At the r2SCAN level, an O atom (bonded to 1 In and 2 Ga; 3.95 Å from the defect) at an O vacancy (charge +2; the missing O was bonded to 2 In, 1 Ga and 1 Zn; nearest metals Ga at 2.2 Å, Zn at 2.4 Å, In at 2.4 Å, In at 3.0 Å and Zn at 3.4 Å) in amorphous InGaZnO4 (a-InGaZnO4) (remark: not checked against measurements; a learned potential made the glass; without the cell's charged background, about 0.2 eV higher per unit of positive charge; with the core hole its sign may differ) shows an initial-state chemical shift of the O 1s binding energy from its mean in the defect-free film of -0.09 eV and an initial-state O 1s core-level binding energy shift relative to the same atom in the defect-free structure of -0.02 eV.